1. B2 HgMg: r²SCAN free-carrier plasma energy without interband screening 9.79 eV, lowest plasmon energy ħω_pl 9.12 eV, plasmonic figure of merit −ε′/ε″ at 633 nm 4.3, total solar absorptance of an opaque surface 9 %, light transmittance τ_v of a 10 nm layer 35 %, mean imaginary part of the interband dielectric function from 800 to 2500 nm 24
2. CoNiTaZn [No. 216]: r²SCAN free-carrier plasma energy without interband screening 3.22 eV, lowest plasmon energy ħω_pl 16.29 eV, total solar absorptance of an opaque surface 48 %, light transmittance τ_v of a 10 nm layer 22 %, mean imaginary part of the interband dielectric function from 800 to 2500 nm 18
3. Ca2Ir2ZnSn3 [Cm]: r²SCAN free-carrier plasma energy without interband screening 4.11 eV, lowest principal unscreened plasma frequency 3.15 eV, lowest plasmon energy ħω_pl 13.87 eV, plasmonic figure of merit −ε′/ε″ at 633 nm 0.02, total solar absorptance of an opaque surface 45 %, light transmittance τ_v of a 10 nm layer 34 %
4. CoCuPd4 [No. 123]: r²SCAN free-carrier plasma energy without interband screening 6.26 eV, lowest principal unscreened plasma frequency 5.10 eV, lowest plasmon energy ħω_pl 7.89 eV, plasmonic figure of merit −ε′/ε″ at 633 nm 0.80, total solar absorptance of an opaque surface 28 %, light transmittance τ_v of a 10 nm layer 24 %